First-principles data

LDA gives the (001) rocksalt NbC surface (11.2 Å film) (remark: doubtful: it includes the strain energy of another functional's geometry) a surface energy of 1.88 J/m². Experiment gives NbC (Fm-3m) a mean surface energy of 2.35 J/m².
PBE gives the (100) surface of TiGeSi in Fdd2 (4.9 Å film) a surface energy of 1.13 J/m².
LDA predicts that the (001) Co2Ni3 surface in Immm (18.4 Å film) (remark: doubtful: it includes the strain energy of another functional's geometry) has a surface energy of 3.25 J/m².
PBEsol gives the (100) TiVO4 surface in Pmn2_1 (3.7 Å film) a surface energy of 0.38 J/m².
r2SCAN gives the (110) rutile-type IrO2 surface (9.6 Å film) a surface energy of 1.80 J/m².
PET-OMat-S+D3(BJ) (machine-learned potential) gives the (11-20) In4AlAs2Sb3 surface in R3m (9.0 Å film) a surface energy of 0.58 J/m².
PBE gives the (001) Co surface in Fm-3m (8.8 Å film) a surface energy of 2.51 J/m². Experimentally, Co (Fm-3m) has a mean surface energy of 2.282 J/m² (high temperature, near melting point).
PBEsol gives the (11-20) CsRb3IrCuC4 surface in P3m1 (5.5 Å film) a surface energy of 0.19 J/m².
PBE predicts that the (11-20) 6R-CaGe2 surface (8.0 Å film) (remark: doubtful: it includes the strain energy of another functional's geometry) has a surface energy of 0.75 J/m².
EAM (force field) predicts that the (110) surface of CoNiCu in I4mm (8.7 Å film) has a surface energy of 1.82 J/m².
PET-MAD-S 1.6 (machine-learned potential) predicts that the (11-20) Ga2NAs surface in R3m (3.6 Å film) has a surface energy of 0.22 J/m².
PBEsol gives the (010) Ba2LaNbO6 surface in C2/m (9.2 Å film) (remark: doubtful: it includes the strain energy of another functional's geometry) a surface energy of 1.24 J/m².
MACE-MPA-0 (machine-learned potential) predicts that the (010) BiSeI surface in Pnma (6.3 Å film) has a surface energy of 0.30 J/m².
PBEsol gives the (010) MnP-type PdGe surface in Pnma (5.4 Å film) (remark: doubtful: it includes the strain energy of another functional's geometry) a surface energy of 1.23 J/m².
PET-OMAD-S (machine-learned potential) gives the (100) IrNiSi2 surface in Pmn2_1 (7.0 Å film) a surface energy of 2.17 J/m².
r2SCAN+rVV10 predicts that the (11-20) TiMoN2 surface in P-6m2 (7.2 Å film) (remark: doubtful: it includes the strain energy of another functional's geometry) has a surface energy of 3.19 J/m².
PBE predicts that the (100) HfTi3 surface in Imm2 (6.0 Å film) (remark: doubtful: it includes the strain energy of another functional's geometry) has a surface energy of 1.98 J/m².
PBEsol predicts that the (110) surface of NbTaC2 in P4/mmm (11.1 Å film) has a surface energy of 1.80 J/m².
RPBE predicts that the (001) NaCl-type LaTe surface (16.2 Å film) (remark: doubtful: it includes the strain energy of another functional's geometry) has a surface energy of 0.22 J/m².
PBE gives the (001) fcc Ru surface (3.8 Å film) a surface energy of 2.92 J/m².
PBE predicts that the (100) surface of NbWSi4 in C2/m (8.0 Å film) has a surface energy of 2.03 J/m².
PET-OMat-S (machine-learned potential) predicts that the (100) surface of LiBeAs in P4/nmm (9.4 Å film) has a surface energy of 0.61 J/m².
PBEsol gives the (100) surface of ZrCoNiSi2 in I-4m2 (7.4 Å film) a surface energy of 2.60 J/m².
PBEsol gives the (11-20) CdZn4S5 surface in R3m (5.8 Å film) a surface energy of 0.48 J/m².
PW91 gives the (111) fluorite-type CoSi2 surface (9.2 Å film) (remark: doubtful: it includes the strain energy of another functional's geometry) a surface energy of 1.46 J/m².
optB88-vdW gives the (010) TiPtSi surface in Pnma (3.8 Å film) (remark: doubtful: it includes the strain energy of another functional's geometry) a surface energy of 2.26 J/m².
PBE gives the (11-20) CdZnO2 surface in R3m (5.0 Å film) (remark: doubtful: it includes the strain energy of another functional's geometry) a surface energy of 0.70 J/m².
PBE gives the (11-20) β-NaS surface (6.8 Å film) a surface energy of 0.39 J/m².
PBEsol predicts that the (110) B2 CsH surface (10.9 Å film) (remark: doubtful: it includes the strain energy of another functional's geometry) has a surface energy of 0.19 J/m².
PBE gives the (111) W3Ni surface in Pm-3m (4.5 Å film) (remark: doubtful: it includes the strain energy of another functional's geometry) a surface energy of 2.75 J/m².
PET-OMat-S (machine-learned potential) predicts that the (11-20) Cd2SeTe surface in P3m1 (8.9 Å film) has a surface energy of 0.16 J/m².
PET-MAD-S 1.6 (machine-learned potential) gives the (001) BaSiN2 surface in Cmce (7.7 Å film) a surface energy of 1.45 J/m².